First-principles data

The reaction O-Mn(EtCp)* + H2S → O-Mn(SH)* + EtCpH (co-reactant's ligand exchange; following O-H* + Mn(EtCp)2 → O-Mn(EtCp)* + EtCpH; the grafted Mn is bonded to one O and one OH of the surface) on hydroxylated α-cristobalite SiO2(101) with 4.9 single silanols per nm² (1.63 nm² cell) was studied in transition-state theory on r²SCAN+rVV10 (remark: this method missed its lab check on barriers; the products lie above the transition state), where its log10 of the rate constant in s⁻¹ from the adsorbed state at 300 °C equals 8.9 and its log10 of the rate constant in s⁻¹ from the adsorbed state at 400 °C equals 9.3.